Simulation summary

| Compound | Symmetry | System | Method | Remark | Result |
|---|---|---|---|---|---|
| orthorhombic B8N3P4As | Pmm2 | - | GFN1-xTB (tight binding) | - | computed widest DOS gap near the Fermi level EF 2.274 eV; computed E_LUMO − E_HOMO 2.274 eV |
| monoclinic Cu2Ti3O8 | C2/m | niobium substitutional on titanium (Nb_Ti) (site 1 of 2), sublattice concentration 1/6 | EV93 | not the ground state; doubtful | computed widest DOS gap near the Fermi level EF 0.576 eV |
| tetragonal In2TeS4 | I4/m | neutral indium vacancy (V_In), supercell size: 28 atoms | HSE06 | - | computed widest DOS gap near the Fermi level EF 1.337 eV; computed E_LUMO − E_HOMO 0.235 eV; net spin magnetic moment per cell 3 μ_B; largest local magnetic moment (spin contribution) 0.321 μ_B |
| cubic Ba2RuH6 | Fm-3m | - | r2SCAN+SOC | - | computed widest DOS gap near the Fermi level EF 2.084 eV; computed E_LUMO − E_HOMO 2.084 eV |